| Formula | Symmetry | System | Method | Remark | Calculated band-gap energy [eV] |
|---|---|---|---|---|---|
| BeCu2SiSe2S2 | Amm2, orthorhombic | 1 + 1 superlattice | HSE | doubtful: the cells may differ in a second way, such as a distortion that only some of them made, so their differences needn't come from the stated change | 0.70 |
| Sc4SbAsS2 | R-3m, rhombohedral | 1 + 1 superlattice | GGA-PBEsol | - | 0.00 |
| Rh2CoAl3 | Cmmm, orthorhombic | - | GGA-PBEsol | - | 0.00 |
| Pd2NiPtSi2 | Pmm2, orthorhombic | 3 + 3 superlattice | r2SCAN+rVV10 | - | 0.00 |